Simulation summary

Compound  Symmetry  Case  Theory  Remark  Result  experiment
C₄Hf₂NbTa  Imma, #74  Imma order with 62% unlike pairs  GGA-PBEsol  -  average DOS within approximately ±0.4 eV of the Fermi level 0.287 states/eV per atom  -
Al₂B₃N₆Sc  P-6m2, #187  on the lattice of GaAl2B3N6  LDA  -  average DOS within approximately ±0.4 eV of the Fermi level 0.152 states/eV per atom  -
TaVN2  P-6  +2% biaxial strain in the (0001) plane  r²SCAN  -  average DOS within approximately ±0.4 eV of the Fermi level 0.209 states/eV per atom  -
GeNb₂O₈Zr  Pmm2, #25  -  GGA-PBEsol  doubtful  average DOS within approximately ±0.4 eV of the Fermi level 0.406 states/eV per atom  -
AlB₅P₆  Amm2, #38  -  GFN1-xTB (tight binding)  -  average DOS within approximately ±0.4 eV of the Fermi level 0.097 states/eV per atom  -
DyNaO₈Pd₆  Pm-3, #200  -  GGA-PBEsol  -  average DOS within approximately ±0.4 eV of the Fermi level 0.467 states/eV per atom; spin polarization P close to the Fermi level -59.52 %; largest atomic spin magnetic moment 4.777 μB  -
CoNi4Si10  R-3m  at 9 GPa  GGA-PBE  -  average DOS within approximately ±0.4 eV of the Fermi level 0.219 states/eV per atom  -
FeO₄Te  Cmmm, #65  -  GGA-PBEsol  not the ground state; doubtful  average DOS within approximately ±0.4 eV of the Fermi level 0.402 states/eV per atom; spin polarization P close to the Fermi level -64.05 %  -
AsClMn₂  P4mm, #99  +2.4% biaxial strain in the (001) plane, other dimensions held  rev-vdW-DF2  doubtful  average DOS within approximately ±0.4 eV of the Fermi level 0.311 states/eV per atom  -
CrN  I4/mmm, #139  -4.5% biaxial strain in the (001) plane  LDA  -  average DOS within approximately ±0.4 eV of the Fermi level 0.769 states/eV per atom; largest atomic spin magnetic moment 2.011 μB  unstrained CrN (phase not stated): ordered moment = 2.36 μB (for Cr, 4.2 K, low-temperature distorted phase, neutron diffraction)
AsNO₂Sr  P4/mmm, #123  -  LDA  -  average DOS within approximately ±0.4 eV of the Fermi level 0.266 states/eV per atom  -
Pd₂S₃Se  Pc, #7  +0.8% biaxial strain in the (001) plane  GGA-PBE  -  average DOS within approximately ±0.4 eV of the Fermi level 0.187 states/eV per atom  -